Calculated properties

Ag2PdLiZr8 [I4/mmm]
functional: r2SCAN+D3(BJ)-ATM
mean atomic volume: 20.6 Å^3/atom

Cu4Bi [I4/m]
functional: MACE-MPA-0 (machine-learned potential)
mean atomic volume: 15.3 Å^3/atom

Cu2BaSiS4 [I-42m]
functional: PBEsol+D3(BJ)
calculated energy gap: 1.07 eV

silver gallium selenide [Pmn21]
functional: optB88-vdW
remark: doubtful: it includes the strain energy of another functional's geometry
formation energy per atom: -0.35 eV atom⁻¹
measured: AgGaSe2 (I-42d): formation enthalpy = -239.4 kJ/mol (298 K, EMF)

Mo6NbV [P4/mmm]
functional: rev-vdW-DF2
density of states within about 0.2 eV of the Fermi energy: 0.517 states/eV per atom

ordered KCl0.5Br0.5 [P4/mmm]
functional: PBEsol+D3(BJ)
calculated direct band gap: 4.950 eV

ordered In0.25Al0.75P0.5As0.5 [Amm2], +2.4% axial strain in the [100] direction
functional: r²SCAN
longest P–neighbour distance in the first coordination sphere: 2.540 Å
strain averaged over the two transverse directions: -0.613 %

Pd2YLa [Fm-3m]
functional: PBEsol+DMFT
maximum dynamically screened moment of a d shell in the paramagnetic state: 0.015 μ_B
instantaneous d-shell moment (maximum over sites): 0.740 μ_B
m*/m_band: 1.008

ZrTi4N4 [I4/m], ε_biax = -1.5% in the (001) plane
functional: r2SCAN+SOC
density of states within about 0.2 eV of the Fermi energy: 0.481 states/eV per atom

Al2GaP3 [I-4m2]
functional: GGA-PBEsol
mean atomic volume: 20.3 Å^3/atom

InNaLi2I4 [P2/m]
functional: GGA-PBEsol
polycrystalline shear wave velocity: 1.442 km/s
elastic-constant Debye temperature T_D: 152.4 K

BaRh2GeAs [I4mm], +3% biaxial strain in the (001) plane
functional: HSE
density of states within about 0.2 eV of the Fermi energy: 0.418 states/eV per atom
strain energy per atom: 17.21 meV atom⁻¹
avg. in-plane stress (+ = tension): 4.300 GPa

CdZn2SSe2 [Cm], +3% uniaxial strain along [100], other dimensions held
functional: Stillinger-Weber (force field)
strain energy per atom: 7.842 meV atom⁻¹
uniaxial stress (tension positive): 3.541 GPa

LuYTl2Te3S [Pm]
functional: RS-DDH
calculated direct band gap: 1.744 eV

ordered Mg0.5Zn1.5GeO4 [R-3m]
functional: r²SCAN
static k value: 11.0

Sn2ZrN4 [R3m]
functional: AK13
CBM effective mass: 0.20 m₀